Computed values

Q: What does DFT-r2SCAN give for BiAsO3 (P21/c)?
A: The first moment of the normalized bismuth partial phonon density of states is 95 1/cm, the first moment of the normalized arsenic partial phonon density of states is 244 1/cm and the first moment of the normalized oxygen partial phonon density of states is 392 1/cm.

Task: estimate the r2SCAN+U result for MgCrF4 (C2/c) (temperature: 600 K).
Answer: median free path of the heat carriers 4.8 nm, median group speed of heat-conducting phonon modes 2.6 km s⁻¹ and median lifetime of the phonons responsible for heat conduction 1.7 ps

Q: What does r2SCAN+U give for CuCo2(PO4)2 (P-1)?
A: The atomic volume is 11.1 A^3/atom.

Task: estimate the DFT-r2SCAN result for CrOSe (C2/m) (temperature: 300 K).
Answer: cubic anharmonic force as a percentage of the harmonic force at classical thermal displacements 17, Γ_4ph as a percentage of Γ_total for heat-carrying phonons 4 and percent of lattice heat conduction due to interband phonon tunneling 0.00

Q: What does r2SCAN+rVV10 give for ScSbSe3 (P2_1/m)?
A: The mean onsite force constant of the scandium atoms is 109 N/m, the mean onsite force constant of the antimony atoms is 117 N/m and the mean onsite force constant of the selenium atoms is 92 N/m.

Task: estimate the DFT-r2SCAN result for clinopyroxene CaZnGe2O6 (temperature: 300 K).
Answer: a-axis lattice thermal conductivity 3.8 W/mK, κ_L,b 3.1 W/mK and LTC along the c-axis 5.2 W/mK

Q: What does DFT-r2SCAN give for Ba2MgGa2P4 (C2/m) (temperature: 300 K)?
A: The cubic anharmonic force as a percentage of the harmonic force at classical thermal displacements is 20, the Γ_4ph as a percentage of Γ_total for heat-carrying phonons is 21 and the percent of lattice heat conduction due to interband phonon tunneling is 10.

Task: estimate the DFT-r2SCAN result for MgPd2PtO6 (Cmmm) (remark: may be too low, without LO-TO splitting).
Answer: maximum phonon frequency 767 1/cm

Q: What does DFT-r2SCAN give for BeP2 (P2_1/c) (temperature: 600 K)?
A: The cubic anharmonic force as a percentage of the harmonic force at classical thermal displacements is 19, the Γ_4ph as a percentage of Γ_total for heat-carrying phonons is 9 and the percent of lattice heat conduction due to interband phonon tunneling is 1.

Q: What does r2SCAN+rVV10 give for RbLaSeS (R3m)?
A: The F_vib(50 K) is 22 meV per atom, the F_vib(100 K) is 17 meV per atom, the F_vib(200 K) is -9 meV per atom, the F_vib(298 K) is -46 meV per atom, the F_vib(600 K) is -202 meV per atom and the F_vib(1000 K) is -470 meV per atom.

Task: estimate the r2SCAN+rVV10 result for Cs2Sr2BiSb (P4mm) (temperature: 300 K).
Answer: cubic anharmonic force as a percentage of the harmonic force at classical thermal displacements 22, Γ_4ph as a percentage of Γ_total for heat-carrying phonons 19 and percent of lattice heat conduction due to interband phonon tunneling 6

Q: What does r2SCAN+U give for MgFeSn2O6 (P1) (at 300 K)?
A: The phonon frequency at which cumulative κ_lat reaches 50% of the total is 63 1/cm and the phonon frequency at which cumulative κ_lat reaches 90% of the total is 143 1/cm.